Calculated properties

SrMg2N2 (space group P-3m1), +1.5% uniaxial strain along [1-100], other dimensions held; OFR2; calculated band gap: 1.9 eV
MgPb2S3 (space group P-3m1), with the lattice vectors of Pb2CdS3; DD-r2SCANH; calculated band gap: 1.4 eV